Computed values

compound; symmetry; functional; result
intermetallic MnIr3; Pmmn; r2SCAN meta-GGA; "elastic tensor component C44 151 GPa; elastic tensor component C55 103 GPa; elastic tensor component C66 101 GPa"
intermetallic YAu6Al; C2/m; r2SCAN meta-GGA; "elastic tensor component C44 33.7 GPa; elastic tensor component C55 23.8 GPa; elastic tensor component C66 27.2 GPa; elastic tensor component C15 -26.6 GPa; elastic tensor component C25 6.1 GPa; elastic tensor component C35 10.1 GPa"
intermetallic Ni2PtCu2Ga2; C2/m; r2SCAN meta-GGA; "elastic tensor component C44 87.9 GPa; elastic tensor component C55 50.8 GPa; elastic tensor component C66 84.9 GPa; elastic tensor component C15 -26.1 GPa; elastic tensor component C25 7.3 GPa; elastic tensor component C35 10.8 GPa"
intermetallic CaMg3Ga; P2_1/m; r2SCAN meta-GGA; "elastic tensor component C11 64.3 GPa; elastic tensor component C12 25.3 GPa; elastic tensor component C13 21.4 GPa; elastic tensor component C22 60.5 GPa; elastic tensor component C23 27.5 GPa; elastic tensor component C33 67.2 GPa"